crystal; symmetry; theory; result
NiPdSb; F-43m; MS1; V/N 17 Å^3/atom
Li2ThGeS4; P2/m; HSE; V/N 21 Å^3/atom
MgCaSe2; R-3m; LMBJ; electron effective mass 0.49 m_0
Ta3S2; I4/mmm; vdW-DF3-opt2; near-Fermi-level density of states (DOS, window half-width ≈ 0.4 eV) 0.540 states/eV per atom